## NbCuLa₂O₆ (No. 14)
hybrid DFT (HSE06) results
theoretical Eg^dir: 2.73 eV

## ScCs₃Br₆ (No. 14)
hybrid DFT (HSE06) results
theoretical Eg^dir: 4.89 eV

## Ag₃PO₄ (silver phosphate) (No. 15)
DFT (r2SCAN) results
theoretical Eg^dir: 1.32 eV

## Nb₂Ti₂Sr₃O₁₂ (No. 146)
hybrid DFT (HSE06) results
theoretical Eg^dir: 3.58 eV

## K2HfCl6 (I4/m)
hybrid DFT (HSE06) results
theoretical Eg^dir: 5.54 eV

## BiBa₂SbO₆ (No. 225)
hybrid DFT (HSE06) results
theoretical Eg^dir: 4.00 eV

## BiBr₂Cl (No. 12)
HSE06+D3 results
theoretical Eg^dir: 3.70 eV
crystallographic density Dx: 5.07 g/cm^3
energy above the lowest-energy combination of other phases: 14 meV/atom

## Ga4SbAs3 (I-42m)
hybrid DFT (HSE06) results
theoretical Eg^dir: 1.08 eV
lab value: GaAs0.75Sb0.25 (alloy, F-43m): band gap = 1.08 eV (film, 300 K, photoemission)